{"formula": "MgSnF6", "sg": "R-3", "case": "(11-20) surface, 10.6 Å film", "xc": "DFT-HSE06", "calculated band gap Eg [eV]": 7.19}
{"formula": "2H-WS2", "sg": "P6_3/mmc", "case": "two-dimensional (2D) nanosheet, 4L", "xc": "rev-vdW-DF2", "conduction-band effective mass [m₀]": 0.57}
{"formula": "AgAlSe2O8", "sg": "C2/m", "xc": "DFT-HSE06", "calculated largest energy gap near the Fermi level [eV]": 3.764, "calculated ε(lowest unoccupied) − ε(highest occupied) [eV]": 3.764}
{"formula": "Sr2Zr3O8", "sg": "C2/m", "xc": "r2SCAN+D3(BJ)", "conduction-band effective mass [m₀]": 1.28}
{"formula": "TlCdSb", "sg": "Pnma", "case": "(010) slab, 7.4 Å thick film", "xc": "DFT-r2SCAN", "surface formation energy [J/m2]": 0.32}
{"formula": "TaRh7", "sg": "Fm-3m", "case": "Ru substituting for Rh (next to 12 Rh), 1 in 28", "xc": "r2SCAN+rVV10", "remark": "doubtful: it includes the strain energy of another functional's geometry", "substitutional energy [eV]": -0.13}
{"formula": "GeS2", "sg": "P4_2/nmc", "case": "Ru-on-Ge substitution (RuGe), 1-in-8 replacement", "xc": "r2SCAN+D3(BJ)", "substitutional energy [eV]": 1.56}
{"formula": "MgGa2SiN4", "sg": "I-42m", "case": "(100) slab, 9.1 Å thick film", "xc": "DFT-HSE06", "calculated band gap Eg [eV]": 0.99}
{"formula": "Y3Rh2PdIn3", "sg": "P-62m", "xc": "PET-MAD-S 1.6 (machine-learned potential)", "lowest optical-branch frequency at the BZ center (negative for an imaginary mode) [1/cm]": 69.62}
{"formula": "HfTaS3Se", "sg": "Pm", "xc": "rVV10", "remark": "without LO-TO splitting", "highest phonon wavenumber at q = 0 (without LO–TO splitting) [1/cm]": 333}
{"formula": "TiS3", "sg": "P2_1/m", "case": "Pt-on-S substitution (PtS) (site 1 of 3), 1-in-24 replacement", "xc": "DD-PBE0", "calculated largest energy gap near the Fermi level [eV]": 0.959, "calculated ε(lowest unoccupied) − ε(highest occupied) [eV]": 0.959, "experiment": "undoped TiS3 (P21/m): band gap 1.3 eV"}
{"formula": "Sc6Sn2Si", "sg": "P-62m", "case": "(10-10) slab, 19.9 Å thick film", "xc": "r2SCAN+SOC", "WF [eV]": 3.65}
{"formula": "Mn2Ge", "sg": "P-62m", "case": "(10-10) slab, 11.1 Å thick film", "xc": "DFT-r2SCAN", "density of states within about 0.2 eV of the Fermi energy [states/eV per atom]": 0.555, "spin polarisation near the Fermi level [%]": -36.15, "largest local magnetic moment (spin contribution) [μB]": 3.846}
{"formula": "MoP2", "sg": "Cmc2_1", "case": "(100) slab, 4.7 Å thick film", "xc": "DFT (LDA)", "WF [eV]": 4.45}
{"formula": "1T-TaS2", "sg": "P-3m1", "xc": "HSE12s", "density of states within about 0.4 eV of the Fermi energy [states/eV per atom]": 0.403}
{"formula": "Pd2Au2Al", "sg": "I4/mmm", "case": "(001) surface, 9.0 Å film", "xc": "DFT-r2SCAN", "density of states within about 0.2 eV of the Fermi energy [states/eV per atom]": 0.278}
{"formula": "Co3PtNi3", "sg": "P63/m", "case": "(0001) surface, 8.2 Å film", "xc": "DFT-PBEsol", "WF [eV]": 5.23}
{"formula": "Zn2NBr", "sg": "Pna2_1", "case": "(100) slab, 15.5 Å thick film", "xc": "HISS+SOC", "conduction band minimum below the vacuum level [eV]": 3.43}
{"formula": "chalcopyrite AgGaSe2", "case": "Te-on-Se substitution (TeSe), 1-in-16 replacement", "xc": "DFT-PBEsol", "substitutional energy [eV]": 0.47}
{"formula": "Fe3Ni20B6", "sg": "Fm-3m", "xc": "DFT-HSE06", "largest local magnetic moment (spin contribution) [μB]": 3.705}
{"formula": "Ta6Nb5", "sg": "C2/m", "case": "(100) slab, 5.9 Å thick film", "xc": "DFT-r2SCAN", "WF [eV]": 3.55}
{"formula": "InGeI3", "sg": "Cmcm", "case": "Pb-on-In substitution (PbIn), 1-in-6 replacement", "xc": "DFT-r2SCAN", "calculated largest energy gap near the Fermi level [eV]": 1.731, "calculated ε(lowest unoccupied) − ε(highest occupied) [eV]": 0.000}
{"formula": "SC16 GaAs", "case": "(001) slab, 6.9 Å thick film", "xc": "DFT-HSE06", "conduction band minimum below the vacuum level [eV]": 3.69, "experiment": "GaAs (F-43m): electron affinity 4.07 eV (p-type)"}
{"formula": "Mg2SiO4", "sg": "I-42d", "case": "neutral Si self-interstitial (Si_i), cell size N_atoms = 56", "xc": "vdW-DF2", "calculated largest energy gap near the Fermi level [eV]": 2.270, "calculated ε(lowest unoccupied) − ε(highest occupied) [eV]": 2.270, "experiment": "undoped Mg2SiO4 (forsterite, Pnma): band gap 7.8 eV"}
{"formula": "InAl4P3Sb2", "sg": "R3m", "case": "Cd-on-In substitution (CdIn), 1-in-4 replacement", "xc": "DFT-PBEsol", "calculated largest energy gap near the Fermi level [eV]": 0.308, "calculated ε(lowest unoccupied) − ε(highest occupied) [eV]": 0.000}
{"formula": "CaRuO3", "sg": "Pnma", "case": "(001) slab, 5.3 Å thick film", "xc": "HSEsol", "remark": "doubtful", "conduction band minimum below the vacuum level [eV]": 3.86}
{"formula": "Cs2OsO2F4", "sg": "I4/mmm", "case": "S-on-O substitution (SO), 1-in-8 replacement", "xc": "SevenNet-0 (machine-learned potential)", "substitutional energy [eV]": 2.33}
{"formula": "ZrGa2Al3", "case": "thin (001)-oriented layer, film thickness ~12 Å, plane indexed on the ordered lattice, Zn replacing the outermost Al atoms", "xc": "DFT-HSE06", "density of states within about 0.2 eV of the Fermi energy [states/eV per atom]": 0.287}
{"formula": "Ca4GeTe2S3", "sg": "C2", "xc": "DFT-r2SCAN", "volume per atom [A^3/atom]": 26.8}
{"formula": "SrAgCu2", "sg": "R3m", "xc": "DFT-r2SCAN", "formation energy from the elements [eV/atom]": -0.07}
{"formula": "LaLuO3", "sg": "P3m1", "xc": "AM05", "calculated band gap Eg [eV]": 4.04, "experiment": "LaLuO3 (perovskite, Pnma): optical gap 5.6 eV"}
{"formula": "MgSc2MnO6", "sg": "R-3", "xc": "CHGNet 0.3.0 (machine-learned potential)", "remark": "without LO-TO splitting", "highest phonon wavenumber at q = 0 (without LO–TO splitting) [1/cm]": 563}